Computed values

crystal & case & theory & remark & result \\
\hline
polar o-HfO$_2$ (110) (bulk Pmn2_1, free-standing slab, 5 cation layers) & orientation given for a 3.4 × 5.1 × 3.8 Å bulk cell, each surface carrying 4 adsorbed H$_2$O per 47 Å² & r2SCAN+rVV10 & this method missed its lab check & surface energy σ (mean of both faces, relative to the crystal and free H2O at 0 K) -0.4 J/m²; average adsorption energy E$_{ads}$ per H$_2$O molecule, referenced to the clean slab (negative if favourable) -1.464 eV \\
unsupported 12-cation-layer ZrO$_2$ (001) slab cleaved from the monoclinic P21/c phase & without adsorbed species & r2SCAN on r2SCAN+rVV10 geometries & not checked against measurements & surface energy σ (mean of both faces) 1.6 J/m²; relative energy ΔE referenced to monoclinic P21/c bulk 221.3 meV per cation; magnitude of the vacuum-level offset between the two faces 0.00 eV \\
freestanding (100)-oriented Hf$_{0.5}$Zr$_{0.5}$O$_2$ thin film 6 cation layers thick, cut from the ferroelectric orthorhombic Pca2_1 phase & polar axis: c, ordering: alternate Hf and Zr planes, adsorbate loading per face: 2 HF per 26 Å² & HSE06 on r2SCAN+rVV10 geometries & not checked against measurements & surface energy σ (mean of both faces, relative to the crystal and free HF at 0 K) -0.8 J/m²; energy with respect to the bulk monoclinic (P21/c) phase and isolated HF at 0 K -147.5 meV per cation; energy of the uncleaved crystal above the bulk monoclinic phase (space group P21/c) 66.5 meV per cation; average adsorption energy E$_{ads}$ per HF molecule, referenced to the clean slab (negative if favourable) -1.795 eV \\